[HSE06] BaWN₃ (#12), Se-for-N substitution (Se_N) (next to 1 N), site fraction 1/18: computed largest energy gap near the Fermi level = 1.204 eV, computed ε(lowest unoccupied) − ε(highest occupied) = 0.000 eV
[PBEsol] InAlS3 (P63/mmc), neutral In interstitial, 30-atom cell (remark: doubtful): total magnetization of the cell = 0.179 μ_B, largest local spin magnetic moment μ_spin = 0.006 μ_B
[HSE06] Na3TaS4 (I-42m), (100) surface, 12.3 Å film: computed smallest direct gap = 2.969 eV
[HSEsol] Zr₂Ni₃CuGa₂ (#156), Pb-for-Ga substitution (Pb_Ga) (next to 3 Cu and 3 Ni), site fraction 1/8: DOS within ~0.4 eV of EF = 0.414 states/eV per atom
[PBEsol] Fe6Pd8CoNi (Cmmm): mean atomic volume = 13.1 Å³/atom
[PBEsol] TaCu₅ (#123): bulk modulus B = 173 GPa
[r²SCAN] ScPtGa (#189), W-for-Sc substitution (W_Sc), x_W = 11.1%: unit-cell edge length a = 7.181 Å, c-axis length = 3.438 Å, ⟨d⟩ from the doped site to its 11 NNs = 2.843 Å, per-atom volume change ΔV/V0 = -1.244 %
[HISS] FePb2C6N6 (P-3), sheet, 2 layers: computed smallest direct gap = 5.059 eV
[HSE06] Ti3Cr3CN5 (P3m1), neutral Cr vacancy (site 1 of 3), 48-atom cell, from the pure elements (remark: not the ground state; doubtful: it includes the strain energy of another functional's geometry): E_f = 4.74 eV
[LDA] Cs₂TlMnCl₆ (#225), (110) surface plane, thickness t = 7.5 Å (remark: doubtful: it includes the strain energy of another functional's geometry): surface energy σ = 0.26 J m⁻²
[PBEsol] La2Au2Al (P4/mbm), neutral La vacancy, 30-atom cell: DOS within ~0.4 eV of EF = 0.744 states/eV per atom
[vdW-DF-C09] GeSnS₂Te₂ (#12): DOS within ~0.4 eV of EF = 0.420 states/eV per atom
[LDA] Y₃Rh₂Sn, (101) slab, slab thickness of about 10 Å, surface indexed in the ordered cell: DOS within ~0.2 eV of EF = 0.645 states/eV per atom
[optPBE-vdW] 211 MAX phase Ta₂AlC, Hg-for-Al substitution (Hg_Al), site fraction 1/8 (remark: doubtful: it includes the strain energy of another functional's geometry): substitutional energy = 1.31 eV
[PBEsol] Rb₂CN₂ (#12), B-for-C substitution (B_C), site fraction 1/7: total magnetization of the cell = 1 μ_B, largest local spin magnetic moment μ_spin = 0.232 μ_B
[r²SCAN] ordered Nb₃Te₀.₅S₀.₅ (#200) (remark: doubtful: the cell and its end members may not have kept one structure): alloy formation enthalpy from the Pm-3n parent compounds Nb₃Te and Nb₃S = 45.83 meV per atom